First-principles data

With optB88-vdW, we obtain for BaNiGe₂ in R3̄m, #166 a calculated E_gap of 0.00 eV. With HSE06, we obtain for Rh₅NiAl₆ in Cmmm, #65 a calculated E_gap of 0.00 eV. Calculations on C₂₂H₁₈B₂ in P2₁/c, #14 (at a pressure of 8 GPa) with HSE06+D3 yield a calculated E_gap of 2.33 eV. With BEEF-vdW, we obtain for Sc₃In₃TiSe₈ in R3̄m, #166 a bulk elastic modulus of 33 GPa.